When Ca_Hf–W_Hf in monoclinic HfO2 (charge -1, spin 1/2, about C1 symmetry, nucleus: O with 1 W at 1.90 Å, 1 Hf at 2.07 Å and 1 Ca at 2.38 Å, 1.9 Å from the atom with the most spin) is calculated with r²SCAN on HSE06 geometries (remark: in a test radical the isotropic part was over 25% off the all-electron value), the isotropic part of the ¹⁷O hyperfine tensor is -3.68 MHz and the ¹⁷O dipolar hyperfine coupling T (A∥ = a_iso + 2T) is -9.00 MHz. When the reaction Sn-O + HBr → Sn-Br + H-O of one molecule with one Sn-O bond in amorphous SnO2 (at one 2.23 Å bond picked for a low transition state, with the attacked Sn bonded to 6 O, and the leaving O to 3 Sn at angles of 99° and 147° to the bond) is calculated with PBE0-D3(BJ) on r²SCAN+rVV10 geometries (remark: the same calculation in r2SCAN+rVV10 missed its lab check on reaction energies; a learned potential made the glass; other bonds change too; the search is unsure in glasses with a metal; the molecule splits at another bond first; the energy may include a settling of the glass), the energy of the product minus that of the free molecule plus the empty glass is 0.39 eV.